Relaxed structures from a DFT study of Si on C's site near the interface of Al2O3 on 4H-SiC(0001)

They can include metastable forms and reference structures, such as a clean host or a free molecule. Learned potentials proposed many of the starting structures, and made any amorphous part.

A periodic cell (Al50C74H4O81Si76, charge +1, net moment 1 μB), relaxed in r2SCAN:
285
Lattice="11.0974 0 0 -0.4268 11.0892 0 0.2194 0.2714 24.2736" pbc="T T T"
C 8.189 0.794 0.121
C 10.34 3.092 0.202
C 7.345 3.728 0.212
C 4.351 4.275 0.224
C 6.581 6.62 0.217
C 0.351 8.283 0.214
C 5.593 9.625 0.182
C 0.031 0.1 0.285
C 5.201 1.468 0.335
C 8.628 8.922 0.266
C 2.54 10.598 0.309
C 2.21 2.376 0.364
C 1.308 5.243 0.382
C 9.505 5.98 0.429
Si 4.921 5.964 0.688
Si 6.519 0.259 0.821
Si 8.629 2.512 0.786
Si 6.88 8.377 0.809
Si 0.462 1.849 0.859
Si 5.669 3.184 0.879
Si 7.794 5.423 0.904
Si 0.844 9.953 0.917
Si 8.988 10.685 0.87
Si 3.493 1.146 1.01
Si 2.668 4.059 1.009
Si 1.478 7.013 0.975
Si 9.851 7.714 1.002
Si 3.931 9.431 0.964
Si 10.718 4.724 1.063
C 4.722 6.232 2.622
C 6.478 0.293 2.738
C 8.613 2.518 2.725
C 6.899 8.434 2.718
C 3.477 1.08 2.845
C 0.495 1.805 2.764
C 5.627 3.253 2.772
C 2.622 4.03 2.849
C 7.746 5.466 2.788
C 1.724 6.986 2.816
C 3.884 9.228 2.798
C 0.911 9.94 2.793
C 9.02 10.666 2.765
C 10.722 4.742 2.889
C 9.872 7.712 2.851
Si 5.181 7.947 3.34
Si 1.757 0.574 3.432
Si 9.876 1.302 3.4
Si 6.913 2.022 3.389
Si 9.002 4.227 3.444
Si 6.028 4.992 3.376
Si 3.045 5.763 3.401
Si 8.152 7.201 3.419
Si 2.177 8.713 3.433
Si 10.293 9.447 3.435
Si 7.318 10.158 3.394
Si 4.352 10.937 3.442
Si 3.924 2.802 3.454
Si 0.914 3.51 3.466
Si 0.035 6.477 3.495
C 1.762 0.562 5.314
C 9.875 1.302 5.299
C 6.891 2.029 5.289
C 3.906 2.785 5.327
C 0.914 3.511 5.338
C 9.009 4.244 5.325
C 6.018 5.004 5.276
C 3.047 5.75 5.295
C 8.157 7.211 5.305
C 5.172 7.947 5.255
C 2.188 8.695 5.314
C 10.3 9.44 5.316
C 7.311 10.16 5.288
C 4.331 10.915 5.316
C 0.051 6.473 5.354
Si 6.467 0.306 5.932
Si 3.471 1.056 5.941
Si 0.482 1.787 5.949
Si 8.587 2.521 5.943
Si 5.619 3.274 5.927
Si 2.623 4.019 5.944
Si 7.729 5.487 5.931
Si 4.751 6.234 5.926
Si 9.863 7.714 5.946
Si 6.875 8.441 5.924
Si 3.902 9.181 5.93
Si 0.909 9.925 5.946
Si 9.014 10.666 5.932
Si 10.72 4.739 5.96
Si 1.766 6.969 5.953
C 6.452 0.302 7.811
C 3.47 1.051 7.817
C 0.485 1.782 7.827
C 8.579 2.523 7.826
C 5.618 3.277 7.811
C 2.621 4.011 7.826
C 10.721 4.739 7.835
C 7.737 5.491 7.81
C 4.752 6.23 7.813
C 1.764 6.955 7.832
C 9.866 7.712 7.815
C 6.872 8.44 7.81
C 3.896 9.18 7.82
C 0.913 9.912 7.823
C 9.011 10.665 7.812
Si 5.183 1.547 8.435
Si 4.333 4.503 8.448
Si 8.578 8.938 8.449
Si 10.727 11.139 8.447
Si 8.146 0.795 8.454
Si 2.196 2.282 8.455
Si 10.289 3.006 8.451
Si 7.318 3.782 8.467
Si 1.333 5.229 8.469
Si 9.442 5.99 8.455
Si 6.461 6.714 8.463
Si 3.47 7.455 8.462
Si 0.477 8.183 8.459
Si 5.601 9.668 8.47
Si 2.616 10.418 8.459
C 8.123 0.786 10.347
C 5.18 1.556 10.304
C 10.276 2.989 10.328
C 4.331 4.493 10.342
C 9.458 6.002 10.325
C 6.467 6.707 10.348
C 0.485 8.168 10.349
C 8.573 8.942 10.324
C 10.73 11.122 10.328
C 2.201 2.283 10.361
C 7.325 3.799 10.382
C 1.329 5.207 10.37
C 3.459 7.447 10.358
C 5.588 9.661 10.375
C 2.614 10.426 10.36
Si 0.479 1.766 10.916
Si 8.56 2.507 10.91
Si 5.623 3.27 10.934
Si 9 10.658 10.918
Si 6.408 0.301 10.99
Si 3.49 1.067 10.962
Si 2.627 4.005 10.953
Si 10.691 4.728 10.957
Si 7.785 5.544 11.044
Si 4.765 6.223 10.958
Si 1.752 6.922 10.968
Si 9.859 7.724 10.964
Si 6.874 8.427 11.008
Si 3.88 9.168 10.966
Si 0.911 9.888 10.957
H 0.508 1.722 12.392
H 4.732 6.194 12.449
O 10.577 4.654 12.54
O 6.186 0.363 12.624
O 3.627 1.151 12.64
O 8.447 2.447 12.573
O 5.606 3.186 12.606
O 2.772 4.009 12.632
O 1.827 6.87 12.629
O 9.746 7.894 12.616
O 6.908 8.292 12.606
O 3.758 9.258 12.619
O 0.896 9.695 12.601
O 9.079 10.733 12.553
O 7.994 5.705 12.675
Al 4.247 10.835 13.486
Al 4.009 2.886 13.567
Al 8.11 7.422 13.559
Al 6.897 2.339 13.749
Al 9.349 4.083 13.667
Al 2.011 8.473 13.666
Al 10.161 9.432 13.683
Al 9.57 1.039 13.769
Al 2.55 5.405 13.929
O 10.325 2.611 14.175
O 10.484 11.111 14.426
O 7.961 1.019 14.609
O 5.126 1.919 14.646
O 7.723 3.752 14.593
O 8.696 8.904 14.614
O 2.718 10.137 14.608
O 3.926 4.37 14.727
O 2.877 7.066 14.721
O 0.465 8.735 14.744
O 2.046 1.664 14.895
Al 1.102 11.042 14.868
O 1.26 4.534 14.959
Al 0.716 2.783 15.079
O 9.741 5.221 15.05
O 5.142 10.458 15.146
O 7.615 6.816 15.241
Al 7.926 5.124 15.716
Al 6.682 11.171 15.775
Al 0.121 5.478 15.955
Al 3.815 9.586 16.06
Al 8.15 8.374 16.212
Al 4.727 1.332 16.258
Al 4.424 4.355 16.411
Al 2.83 7.134 16.478
Al 0.362 8.597 16.549
O 0.954 6.869 16.612
O 0.605 10.625 16.614
O 11 2.344 16.675
O 6.207 4.36 16.756
O 4.523 7.991 16.811
O 2.286 8.841 16.818
O 6.39 1.359 16.909
O 7.366 10.004 16.89
O 4.014 2.732 17.128
O 9.709 8.477 17.137
O 3.495 11.058 17.088
O 3.243 5.504 17.246
O 8.843 5.015 17.321
Al 0.261 0.871 17.561
O 0.312 4.69 17.61
Al 6.858 2.939 17.681
O 7.289 7.424 17.708
Al 10.031 3.535 17.75
Al 1.924 10.325 17.893
O 8.532 2.575 18.076
Al 5.634 7.789 18.172
O 1.859 0.97 18.44
Al 1.854 5.145 18.365
Al 8.613 6.427 18.354
Al 3.233 2.083 18.571
O 9.661 11.209 18.555
O 0.56 9.093 18.673
Al 7.116 10.334 18.658
O 5.557 9.478 18.878
Al 9.862 9.063 18.956
O 2.331 3.529 19.171
O 10.603 2.658 19.286
O 6.154 3.461 19.349
O 2.827 9.684 19.303
Al 9.174 1.455 19.423
O 9.806 7.217 19.38
O 4.565 1.186 19.489
O 5.3 6.504 19.521
O 7.348 0.819 19.57
O 1.713 6.432 19.602
O 8.148 9.296 19.583
Al 4.312 10.488 19.592
O 8.092 5.513 19.782
Al 6.429 5.124 19.938
Al 1.673 8.373 19.902
Al 0.98 2.896 20.158
Al 5.962 2.037 20.435
Al 9.438 6.337 20.91
O 10.111 9.631 20.958
O 1.538 1.436 21.073
Al 4.373 6.871 21.059
O 2.978 7.896 21.112
O 9.684 1.093 21.196
O 0.701 4.277 21.195
Al 1.59 5.901 21.402
Al 8.43 9.2 21.383
O 4.43 10.319 21.376
Al 10.853 11.249 21.448
O 3.461 5.378 21.55
O 1.245 9.56 21.463
O 4.494 2.555 21.625
O 0.017 7.017 21.651
O 8.231 7.414 21.672
O 7.278 2.371 21.771
O 6.412 5.165 21.791
O 5.647 7.946 21.824
O 7.212 10.404 21.95
O 9.28 4.779 22.025
Al 3.014 1.55 22.116
Al 2.902 9.546 22.054
Al 8.319 0.955 22.37
Al 7.686 3.995 22.507
Al 6.832 6.828 22.543
Al -0.08 8.682 22.484
Al 5.694 9.662 22.462
Al 4.037 4.063 22.621
Al 10.876 4.278 22.736
O 9.271 9.138 23.128
O 2.786 11.139 23.094
O -0.091 11.303 23.142
O 2.616 2.908 23.169
O 1.226 5.377 23.232
H 5.393 1.767 23.516
H 9.751 6.315 23.615
O 4.294 6.915 23.688
Si 3.264 8.139 23.91

A periodic cell (Al50C74H4O81Si76, charge -1, net moment 1 μB), relaxed in r2SCAN:
285
Lattice="11.0974 0 0 -0.4268 11.0892 0 0.2194 0.2714 24.2736" pbc="T T T"
C 8.184 0.798 0.123
C 10.323 3.085 0.234
C 7.324 3.726 0.238
C 4.317 4.375 0.174
C 6.58 6.64 0.172
C 0.364 8.253 0.164
C 5.616 9.658 0.186
C 0.034 0.13 0.304
C 5.187 1.497 0.312
C 8.651 8.928 0.259
C 2.212 2.371 0.351
C 1.263 5.21 0.406
C 9.49 5.975 0.436
C 2.6 10.481 0.558
Si 4.889 6.08 0.71
Si 6.506 0.264 0.798
Si 8.618 2.506 0.793
Si 5.625 3.226 0.847
Si 1.545 7.004 0.832
Si 6.888 8.412 0.771
Si 3.483 1.094 0.947
Si 0.465 1.86 0.887
Si 7.775 5.435 0.888
Si 0.877 9.926 0.851
Si 8.994 10.69 0.873
Si 2.65 4.066 0.999
Si 9.878 7.721 0.971
Si 3.972 9.347 1.015
Si 10.697 4.717 1.073
C 6.474 0.305 2.737
C 8.61 2.522 2.737
C 4.757 6.227 2.682
C 6.911 8.436 2.714
C 3.479 1.089 2.831
C 0.5 1.819 2.789
C 5.613 3.268 2.759
C 2.628 4.038 2.848
C 7.744 5.473 2.786
C 1.753 6.991 2.754
C 9.884 7.715 2.837
C 0.892 9.936 2.78
C 9.015 10.671 2.775
C 10.724 4.749 2.902
C 3.922 9.215 2.869
Si 1.764 0.568 3.41
Si 9.877 1.306 3.399
Si 6.903 2.029 3.373
Si 3.92 2.801 3.44
Si 9.002 4.236 3.438
Si 6.031 4.996 3.382
Si 3.058 5.777 3.385
Si 8.165 7.208 3.403
Si 5.202 7.945 3.368
Si 2.188 8.713 3.404
Si 10.295 9.449 3.423
Si 7.313 10.164 3.383
Si 4.349 10.938 3.435
Si 0.921 3.521 3.465
Si 0.064 6.492 3.457
C 1.767 0.564 5.31
C 9.877 1.308 5.305
C 6.891 2.037 5.288
C 3.909 2.793 5.328
C 0.922 3.52 5.343
C 9.013 4.252 5.329
C 6.029 5.003 5.291
C 3.054 5.759 5.297
C 0.066 6.483 5.339
C 8.166 7.216 5.306
C 5.191 7.948 5.286
C 2.191 8.699 5.309
C 10.3 9.445 5.316
C 7.312 10.166 5.292
C 4.334 10.927 5.324
Si 6.467 0.313 5.926
Si 3.475 1.062 5.933
Si 0.489 1.791 5.938
Si 8.588 2.529 5.935
Si 5.621 3.279 5.925
Si 2.631 4.029 5.937
Si 10.728 4.752 5.946
Si 7.735 5.494 5.93
Si 4.759 6.237 5.928
Si 1.774 6.978 5.943
Si 9.873 7.718 5.934
Si 6.886 8.446 5.929
Si 3.908 9.188 5.921
Si 0.914 9.928 5.932
Si 9.017 10.67 5.925
C 6.458 0.308 7.816
C 3.473 1.058 7.818
C 0.489 1.788 7.824
C 8.581 2.53 7.828
C 5.621 3.282 7.817
C 2.627 4.02 7.827
C 10.727 4.749 7.832
C 7.743 5.498 7.819
C 4.758 6.234 7.825
C 1.772 6.964 7.835
C 9.874 7.717 7.816
C 6.881 8.448 7.824
C 3.903 9.187 7.825
C 0.918 9.918 7.821
C 9.017 10.67 7.815
Si 8.153 0.799 8.45
Si 5.187 1.553 8.432
Si 2.2 2.29 8.445
Si 10.295 3.014 8.441
Si 10.733 11.145 8.442
Si 7.319 3.788 8.468
Si 4.338 4.508 8.451
Si 1.338 5.238 8.463
Si 9.448 5.997 8.454
Si 6.468 6.721 8.468
Si 3.478 7.465 8.465
Si 0.484 8.192 8.456
Si 8.588 8.943 8.452
Si 5.606 9.676 8.475
Si 2.621 10.423 8.453
C 8.132 0.79 10.348
C 5.183 1.562 10.305
C 10.281 2.998 10.322
C 9.463 6.01 10.328
C 8.583 8.947 10.332
C 10.737 11.129 10.33
C 2.203 2.292 10.352
C 7.325 3.804 10.392
C 4.335 4.499 10.351
C 1.333 5.217 10.37
C 6.472 6.716 10.359
C 3.467 7.462 10.37
C 0.491 8.178 10.354
C 5.596 9.672 10.395
C 2.618 10.431 10.357
Si 3.488 1.071 10.946
Si 0.484 1.775 10.909
Si 8.568 2.512 10.901
Si 5.62 3.272 10.947
Si 2.627 4.011 10.946
Si 9.01 10.663 10.924
Si 6.417 0.317 10.993
Si 10.694 4.735 10.955
Si 7.791 5.551 11.049
Si 4.769 6.231 10.963
Si 1.76 6.932 10.968
Si 9.868 7.73 10.972
Si 6.885 8.434 11.019
Si 3.886 9.187 10.987
Si 0.919 9.897 10.962
H 0.515 1.733 12.385
O 10.572 4.653 12.538
H 4.734 6.199 12.455
O 6.211 0.421 12.636
O 3.604 1.152 12.616
O 8.455 2.439 12.562
O 5.59 3.167 12.624
O 2.761 4.008 12.626
O 1.841 6.881 12.629
O 9.768 7.895 12.626
O 6.93 8.299 12.618
O 3.758 9.3 12.643
O 0.918 9.711 12.611
O 9.095 10.733 12.562
O 8.002 5.71 12.681
Al 3.965 2.853 13.566
Al 8.118 7.421 13.586
Al 4.268 10.916 13.551
Al 6.914 2.293 13.703
Al 9.337 4.089 13.666
Al 2.069 8.497 13.664
Al 10.184 9.418 13.708
Al 9.582 1.03 13.782
Al 2.563 5.416 13.916
O 10.324 2.613 14.164
O 10.491 11.103 14.45
O 7.968 1.01 14.608
O 5.015 1.779 14.612
O 7.707 3.738 14.565
O 8.735 8.867 14.641
O 3.924 4.35 14.714
O 2.905 7.076 14.706
O 2.762 10.167 14.662
O 0.528 8.759 14.765
O 2.037 1.673 14.863
O 1.259 4.56 14.929
Al 1.12 11.033 14.87
O 9.727 5.226 15.044
Al 0.718 2.807 15.064
O 5.202 10.411 15.162
O 7.588 6.814 15.253
Al 7.859 5.112 15.713
Al 6.707 11.172 15.808
Al 0.12 5.518 15.919
Al 3.894 9.562 16.1
Al 4.69 1.32 16.285
Al 8.149 8.375 16.26
Al 4.416 4.36 16.402
Al 2.905 7.141 16.466
O 1.015 6.878 16.603
Al 0.424 8.615 16.585
O 0.656 10.622 16.618
O 11.023 2.388 16.655
O 6.193 4.323 16.704
O 4.591 7.946 16.728
O 6.352 1.359 16.864
O 2.376 8.843 16.924
O 7.479 10.042 16.892
O 3.976 2.746 17.099
O 9.759 8.464 17.139
O 3.239 5.504 17.225
O 3.564 11.014 17.176
O 8.768 5.039 17.3
Al 0.276 0.898 17.504
Al 6.841 2.901 17.647
O 0.252 4.733 17.552
Al 9.956 3.579 17.683
O 7.271 7.499 17.769
O 8.518 2.52 17.885
Al 1.939 10.394 17.963
Al 1.798 5.188 18.305
Al 5.482 7.752 18.279
O 1.863 1.047 18.361
Al 8.571 6.434 18.377
O 10.145 0.206 18.533
Al 3.19 2.179 18.577
O 0.662 9.024 18.614
Al 7.219 10.275 18.683
O 5.61 9.533 18.765
Al 9.976 8.952 18.955
O 2.241 3.6 19.114
Al 9.124 1.476 19.35
O 10.417 2.829 19.276
O 6.245 3.378 19.327
O 4.549 1.295 19.418
O 5.546 6.24 19.424
O 9.821 7.181 19.386
O 7.376 0.787 19.49
O 3.727 7.817 19.504
Al 4.39 10.596 19.465
O 1.596 6.363 19.618
Al 1.957 8.168 19.598
O 2.703 10.04 19.591
O 8.354 9.361 19.657
O 8.234 5.392 19.779
Al 6.59 4.975 19.975
Al 0.816 3.072 20.069
Al 5.869 2.043 20.471
Al 4.47 6.864 20.747
Al 9.42 6.237 20.925
O 1.281 1.647 20.951
O 9.546 1.081 21.141
O 10.442 9.684 21.089
O 0.641 4.356 21.198
O 4.64 10.457 21.217
Al 1.457 5.993 21.445
O 1.687 8.408 21.376
Al 11.164 0.372 21.508
O 4.352 2.728 21.495
Al 8.564 9.197 21.467
O 3.41 5.652 21.598
Al 2.925 9.755 21.578
O 8.272 7.391 21.651
O 5.708 7.779 21.686
O 7.155 2.285 21.808
O 6.483 5.069 21.79
O 10.91 6.82 21.774
Al 2.826 1.678 21.911
O 7.22 10.276 21.986
O 9.229 4.656 22.062
O 2.253 11.132 22.295
Al 8.227 0.863 22.37
Al 0.067 8.507 22.431
Al 5.576 9.532 22.439
Al 6.875 6.761 22.494
Al 7.664 3.893 22.558
Al 3.931 4.181 22.588
O 3.798 8.703 22.727
Al 10.849 4.267 22.762
O 9.35 9.137 23.133
O 11.218 0.547 23.177
O 2.587 2.924 23.152
O 1.232 5.322 23.245
H 5.367 1.772 23.491
H 9.752 6.299 23.622
Si 3.661 7.827 24.135

A periodic cell (Al50C74H4O81Si76, charge +2, net moment 2 μB), relaxed in HSE06:
285
Lattice="11.0974 0 0 -0.4268 11.0892 0 0.2194 0.2714 24.2736" pbc="T T T"
C 8.166 0.776 0.118
C 5.588 9.62 0.131
C 2.531 10.505 0.141
C 10.291 3.035 0.23
C 7.298 3.714 0.22
C 4.274 4.364 0.184
C 6.515 6.625 0.196
C 0.366 8.203 0.192
C 8.649 8.894 0.239
C 0.03 0.067 0.282
C 5.162 1.48 0.306
C 2.188 2.325 0.344
C 1.244 5.152 0.365
C 9.454 5.942 0.429
Si 6.497 0.262 0.806
Si 8.585 2.483 0.807
Si 4.889 6.003 0.816
Si 6.88 8.38 0.788
Si 0.439 1.81 0.884
Si 5.618 3.207 0.864
Si 7.741 5.4 0.911
Si 1.425 6.916 0.942
Si 3.944 9.435 0.915
Si 0.848 9.892 0.864
Si 8.98 10.659 0.86
Si 3.468 1.081 0.962
Si 2.621 4.013 1.019
Si 9.84 7.669 1.001
Si 10.65 4.668 1.073
C 6.456 0.271 2.718
C 8.584 2.495 2.731
C 4.727 6.198 2.698
C 6.89 8.418 2.698
C 3.869 9.192 2.749
C 3.456 1.031 2.805
C 0.478 1.78 2.773
C 5.591 3.24 2.756
C 2.602 3.997 2.85
C 7.719 5.447 2.789
C 1.727 6.943 2.776
C 9.863 7.683 2.843
C 0.904 9.906 2.751
C 9.008 10.645 2.752
C 10.7 4.713 2.893
Si 5.18 7.933 3.349
Si 1.741 0.538 3.419
Si 9.857 1.279 3.403
Si 6.885 2.001 3.382
Si 3.9 2.762 3.443
Si 6.02 4.958 3.411
Si 3.033 5.724 3.419
Si 8.139 7.182 3.418
Si 2.163 8.682 3.405
Si 10.285 9.424 3.418
Si 7.306 10.141 3.384
Si 4.335 10.908 3.425
Si 0.894 3.481 3.474
Si 8.979 4.204 3.451
Si 0.02 6.446 3.488
C 1.752 0.536 5.3
C 9.863 1.283 5.294
C 6.874 2.008 5.279
C 3.893 2.756 5.315
C 0.903 3.49 5.338
C 8.996 4.225 5.325
C 6.011 4.977 5.291
C 3.036 5.726 5.299
C 0.047 6.453 5.343
C 8.147 7.194 5.298
C 5.165 7.932 5.252
C 2.181 8.669 5.288
C 10.293 9.422 5.298
C 7.302 10.143 5.275
C 4.319 10.889 5.297
Si 6.455 0.285 5.926
Si 3.46 1.03 5.935
Si 0.473 1.763 5.946
Si 8.573 2.5 5.94
Si 5.605 3.248 5.931
Si 2.613 3.993 5.945
Si 7.722 5.47 5.936
Si 4.743 6.216 5.928
Si 9.856 7.698 5.938
Si 6.868 8.426 5.924
Si 3.89 9.161 5.925
Si 0.903 9.901 5.936
Si 9.006 10.648 5.926
Si 10.711 4.72 5.959
Si 1.758 6.949 5.95
C 6.445 0.283 7.804
C 3.465 1.033 7.809
C 0.482 1.765 7.82
C 8.571 2.506 7.82
C 5.612 3.258 7.808
C 2.618 3.994 7.82
C 10.717 4.725 7.83
C 7.734 5.479 7.807
C 4.748 6.217 7.81
C 1.76 6.941 7.825
C 9.863 7.699 7.806
C 6.867 8.428 7.805
C 3.888 9.165 7.813
C 0.911 9.894 7.812
C 9.005 10.65 7.804
Si 5.178 1.529 8.434
Si 10.284 2.99 8.445
Si 4.33 4.488 8.442
Si 9.439 5.979 8.45
Si 8.575 8.925 8.446
Si 10.724 11.122 8.439
Si 8.139 0.778 8.453
Si 2.194 2.267 8.453
Si 7.316 3.769 8.462
Si 1.331 5.215 8.464
Si 6.46 6.702 8.461
Si 3.466 7.443 8.461
Si 0.475 8.17 8.456
Si 5.593 9.651 8.469
Si 2.611 10.405 8.46
C 8.116 0.774 10.349
C 5.181 1.545 10.304
C 10.274 2.979 10.319
C 4.335 4.483 10.33
C 9.461 5.999 10.315
C 6.469 6.7 10.341
C 0.489 8.159 10.346
C 8.575 8.935 10.32
C 10.732 11.11 10.315
C 2.202 2.275 10.356
C 7.33 3.796 10.367
C 1.333 5.2 10.363
C 3.458 7.44 10.355
C 5.581 9.643 10.373
C 2.613 10.422 10.363
Si 0.478 1.755 10.903
Si 8.557 2.501 10.906
Si 5.633 3.264 10.915
Si 2.632 3.998 10.946
Si 10.692 4.722 10.941
Si 4.767 6.214 10.945
Si 9.004 10.654 10.914
Si 6.399 0.28 10.995
Si 3.492 1.066 10.97
Si 7.792 5.543 11.039
Si 1.757 6.914 10.969
Si 9.862 7.72 10.962
Si 6.878 8.416 11.004
Si 3.872 9.162 10.973
Si 0.909 9.878 10.957
H 0.511 1.703 12.377
H 4.737 6.188 12.435
O 10.587 4.669 12.521
O 9.109 10.744 12.547
O 6.157 0.303 12.621
O 3.636 1.169 12.649
O 8.44 2.457 12.565
O 5.638 3.201 12.585
O 2.796 4.018 12.621
O 1.855 6.87 12.631
O 9.766 7.904 12.613
O 6.924 8.289 12.601
O 3.718 9.262 12.635
O 0.894 9.685 12.603
O 8.01 5.719 12.663
Al 4.064 2.942 13.546
Al 4.223 10.852 13.498
Al 8.134 7.435 13.554
Al 9.38 4.103 13.662
Al 2.056 8.495 13.667
Al 10.189 9.451 13.678
Al 9.583 1.047 13.763
Al 6.925 2.399 13.769
Al 2.564 5.434 13.916
O 10.35 2.619 14.125
O 10.475 11.115 14.459
O 7.97 1.048 14.599
O 5.168 1.999 14.644
O 7.767 3.792 14.598
O 8.74 8.907 14.613
O 3.956 4.429 14.7
O 2.868 7.098 14.737
O 2.754 10.153 14.677
O 0.531 8.826 14.792
O 1.289 4.542 14.945
Al 1.087 11.004 14.927
O 2.021 1.626 14.95
Al 0.723 2.783 15.058
O 9.788 5.232 15.051
O 7.656 6.843 15.247
O 5.1 10.605 15.249
Al 7.982 5.163 15.72
Al 6.718 11.236 15.806
Al 0.17 5.498 15.948
Al 4.771 1.314 16.23
Al 8.184 8.407 16.213
Al 3.818 9.631 16.157
Al 4.459 4.38 16.38
Al 2.866 7.164 16.494
O 10.94 2.373 16.625
O 0.984 6.906 16.635
Al 0.411 8.643 16.598
O 0.623 10.636 16.699
O 6.23 4.394 16.753
O 4.557 8.007 16.781
O 6.416 1.406 16.918
O 7.429 10.052 16.883
O 2.344 8.879 16.991
O 4.034 2.753 17.058
O 9.744 8.487 17.171
O 8.896 5.094 17.327
O 3.262 5.523 17.258
O 3.535 11.086 17.257
Al 0.24 0.939 17.542
O 0.357 4.679 17.579
Al 6.858 2.981 17.684
Al 10.031 3.573 17.717
O 7.319 7.497 17.72
O 8.534 2.627 18.059
Al 1.895 10.419 18.068
Al 5.633 7.807 18.178
Al 8.679 6.527 18.349
O 1.812 1.142 18.405
Al 1.885 5.084 18.352
Al 3.279 2.132 18.509
O 9.694 11.213 18.575
O 0.623 9.077 18.699
Al 7.155 10.329 18.662
O 5.552 9.541 18.794
Al 9.899 9.136 18.963
O 10.61 2.641 19.225
O 2.385 3.544 19.194
O 4.666 1.364 19.413
Al 9.151 1.481 19.381
O 6.226 3.518 19.363
O 9.863 7.284 19.44
O 7.397 0.818 19.547
O 5.38 6.489 19.499
Al 4.363 10.673 19.457
O 8.205 9.328 19.625
O 1.565 6.23 19.702
O 2.658 10.368 19.712
O 8.155 5.566 19.763
Al 1.541 8.029 19.803
Al 6.495 5.168 19.931
Al 1.011 2.794 20.069
O 3.324 8.092 20.083
Al 5.935 2.125 20.447
Al 9.413 6.285 20.916
Al 4.339 7.007 20.951
O 10.227 9.709 21.015
O 1.484 1.373 21.066
O 9.604 1.189 21.209
O 0.68 4.074 21.241
O 4.599 10.38 21.257
O 1.356 8.799 21.43
Al 8.514 9.195 21.41
Al 2.973 9.509 21.381
Al 11.124 0.3 21.504
Al 1.455 5.7 21.463
O 4.416 2.607 21.599
O 3.387 5.552 21.642
O 8.28 7.406 21.712
O 7.182 2.34 21.808
O 6.446 5.144 21.779
O 10.983 6.757 21.759
O 5.72 7.891 21.792
O 9.222 4.664 22.02
O 7.276 10.362 21.979
Al 2.98 1.487 22.083
Al 8.241 0.946 22.364
Al 5.715 9.628 22.388
Al 7.637 3.953 22.519
Al 6.862 6.787 22.515
Al -0.046 8.493 22.48
Al 3.949 4.093 22.589
O 3.496 8.21 22.603
Al 10.789 4.136 22.73
O 2.771 10.998 22.953
O 9.337 9.121 23.136
O 0.38 0.301 23.153
O 2.612 2.834 23.183
O 1.182 5.207 23.259
H 5.365 1.772 23.486
H 9.72 6.25 23.614
Si 3.58 7.767 24.124
